crystal; symmetry; system; functional; remark; result
LaN2; Fm-3m; -; PBEsol; -; "DOS near EF (about ±0.2 eV) 1.363 states/eV per atom; avg. Fermi velocity vF 3.063 10⁵ m/s"
BaMnP(100) surface; P4/nmm, #129; 9.4 Å thick film; HSE06; -; "DOS near EF (about ±0.2 eV) 0.445 states/eV per atom; spin polarization around the Fermi energy -12.12 %; highest spin magnetic moment among all atomic sites 3.029 μB"
Ca3Hg2As2P2; Cm; -; PET-OMAD-S (machine-learned potential); -; bulk elastic modulus 52 GPa
Pt5NiAl9; P3m1, #156; neutral point defect V_{Al} (site 8 of 9), 45-atom host supercell, chemical potentials taken from the elemental phases; r²SCAN; -; defect formation energy 2.96 eV
Sr2VPO7; Cm, #8; point defect La_{Sr}, site fraction 1/6; DD-r²SCANH; doubtful; theoretical largest eigenvalue gap in the neighborhood of the Fermi level 3.032 eV
Sr6GeN2; C2/m, #12; -; PBEsol; -; ΔEf -0.51 eV per atom
MgZr4Cu; P4/mmm; -; TM; -; DOS near EF (about ±0.2 eV) 0.789 states/eV per atom
Cs2Ge3Te5; C2/m; (010) surface, 6.5 Å film; r²SCAN+rVV10; -; surface energy γ 0.30 J/m²
AuCrTe2; R-3m, #166; -; r²SCAN; -; net magnetization 0.75 μB per atom
HfZrTi4N6; P3m1, #156; neutral point defect V_{Ti} (site 3 of 4), supercell size: 48 atoms; PBEsol; -; DOS near EF (about ±0.4 eV) 0.354 states/eV per atom
KSnH(010) surface; P21/m, #11; 6.9 Å thick film; HSE06; -; theoretical bandgap 1.65 eV
FePt4; I4/m; (100) surface, 12.2 Å film; HSE06; -; net magnetization 1.04 μB per atom
NaCrF6; Fm-3m, #225; point defect Sr_{Na}, site fraction 1/4; v2-sregTM; doubtful: the run may have ended in a false, metastable or unconverged electronic or spin state; DOS near EF (about ±0.4 eV) 0.417 states/eV per atom
RuNi3Si8; Fmmm, #69; point defect In_{Si}, site fraction 1/16; vdW-DF-cx; -; DOS near EF (about ±0.4 eV) 0.268 states/eV per atom
Ba4PtPd2; I-42d, #122; point defect Au_{Pt}, site fraction 1/4; r²SCAN; -; "a-axis lattice constant 9.811 Å; unit cell dimension c 9.768 Å; average distance from the impurity site to the 8 nearest atoms 3.459 Å; change in average atomic volume 1.039 %"
Y2RuF2(100) surface; I4/mmm, #139; 5.2 Å thick film; PBEsol+DMFT; -; "largest screened d-shell local moment in the paramagnetic phase 0.284 μB; maximum equal-time d-shell moment 1.418 μB; quasi-particle mass in units of the bare band mass 1.255"
RbAuSeS2(001) surface; C2/c, #15; 13.7 Å thick film; r²SCAN; -; theoretical bandgap 1.95 eV
Sc2Ge(001) surface; P4/nmm, #129; 14.8 Å thick film; HSE03; -; electron work function 3.12 eV
HfV2O6(110) surface; C2/m, #12; 12.9 Å thick film; r²SCAN+D3(BJ); doubtful: it includes the strain energy of another functional's geometry; surface energy γ 1.10 J/m²
CaAuZn3; C2/c, #15; point defect In_{Au}, site fraction 1/6; r²SCAN+D3(BJ)-ATM; -; DOS near EF (about ±0.4 eV) 0.424 states/eV per atom
Ba2Bi; I4/mmm; Sn substituting for Bi, 1 in 10; PBEsol; doubtful: the average over energy may be far from the value at the Fermi level itself, and can even change the other way; DOS near EF (about ±0.4 eV) 0.598 states/eV per atom
Sc3Sn(111) surface; Pm-3m, #221; 5.1 Å thick film; PBEsol; -; "average distance from each atom to its closest neighbor 3.092 Å; slab thickness between the outermost nuclei 2.607 Å; closest atom–atom distance 3.092 Å"
BN; F-43m; Pb substituting for B, 1 in 27; HSE06; doubtful: it includes the strain energy of another functional's geometry; energy of substitution 17.40 eV
Cs3Ag2Cl3I2; I4/mmm, #139; -; HSE06; -; ΔEf -1.37 eV per atom